First-principles data

| Formula | Symmetry | System | Theory | Mean atomic volume [Å³/atom] |
|---|---|---|---|---|
| orthorhombic TiNb$_{3}$O$_{8}$ | Immm | 16 GPa | r2SCAN | 10.8 |